At the vdW-DF2 level, the TiCl4 adsorption complex on clean W(110) (molecular adsorption, coverage 0.88 nm⁻²) (remark: the same calculation in r2SCAN+rVV10 missed its lab check; at best metastable, as a reacted form is lower in r2SCAN+rVV10) shows an adsorption energy (negative if bound) of -2.13 eV.
According to ωB97M-V//r2SCAN+rVV10, SiPh(OMe)3 adsorbed on amorphous SiO2 with 4.1 Si-CH3 per nm² (coverage 0.69 per nm², intact) (remark: not checked against measurements; one small patch, and a learned potential made the glass) has an adsorption energy (negative if bound) of -0.99 eV.
At the rev-vdW-DF2 level, the C2H2 adsorbate on a Mo/Si-terminated (110) slab of tetragonal MoSi2 (remark: this method missed its lab check) shows an adsorption energy (negative if bound) of -3.12 eV and a formation energy (against CH4(g) and H2(g)) of 1.38 eV.
According to optB88-vdW//rev-vdW-DF2, F atom adsorbed on the Mo(110) surface (remark: the same calculation in rev-vdW-DF2 missed its lab check) has an adsorption energy (negative if bound) of -5.18 eV and a formation energy (against HF(g) and H2(g)) of -1.38 eV.
According to ωB97M-V//r2SCAN+rVV10, EtSH adsorbed on bare monoclinic HfO2(001) (molecular adsorption, coverage 0.95 nm⁻²) (remark: not checked against measurements; the surface is metastable, as it has a lower form; at best metastable, as a reacted form is lower in r2SCAN+rVV10) has an adsorption energy (negative if bound) of -1.23 eV.
According to r2SCAN+rVV10, SiMe3(OH) adsorbed on amorphous Al2O3 with 7.2 OH per nm² (coverage 0.90 per nm², intact) (remark: not checked against measurements; one small patch, and a learned potential made the glass; the surface is metastable, as it has a lower form) has an adsorption energy (negative if bound) of -1.25 eV.
According to RPBE-D3//r2SCAN+rVV10, MeOH adsorbed on Si(111), with one Cl on each top Si atom (molecular adsorption, coverage 0.87 nm⁻²) (remark: not checked against measurements) has an adsorption energy (negative if bound) of -0.20 eV.
According to r2SCAN+rVV10//rev-vdW-DF2, CO on (131)-oriented C54 TiSi2 with a mixed Si/Ti terminating layer (crystal axes chosen so that a < b < c) (remark: the same calculation in rev-vdW-DF2 missed its lab check) has an adsorption energy (negative if bound) of -1.93 eV and a formation energy (against CH4(g), H2O(g) and H2(g)) of 1.14 eV.